Simulation summary

| compound | system | method | remark | interstitial segregation energy with respect to bulk HfO2 (negative if segregation is exothermic) [eV] |
|---|---|---|---|---|
| interstitial H at the (101) twin boundary in monoclinic HfO2 | most stable interstitial site, charge -1, one solute atom per 0.82 nm² | r2SCAN meta-GGA | not checked against measurements; no finite-size charge correction | -0.41 |